Crystal	Symmetry	Method	Result
CuMnSiO4	F222	r2SCAN+U	crystal density 4.61 g/cm3; E_compound − E_competing phases 100 meV atom⁻¹
BaMn2SbP	Cmcm	r2SCAN	crystal density 5.30 g/cm3; E_coh per atom 3.75 eV/atom
Tc3Sn	Pmmn	r2SCAN	crystal density 10.95 g/cm3; E_coh per atom 5.37 eV/atom; total DOS at the Fermi energy 0.757 per eV per atom
AlTi3N5	Cmcm	r2SCAN	crystal density 4.70 g/cm3; E_compound − E_competing phases 135 meV atom⁻¹; E_coh per atom 6.18 eV/atom; total DOS at the Fermi energy 0.03 per eV per atom
La2HfO4	Fd-3m	r2SCAN	crystal density 7.25 g/cm3; E_compound − E_competing phases 259 meV atom⁻¹; E_coh per atom 6.88 eV/atom; total DOS at the Fermi energy 0.37 per eV per atom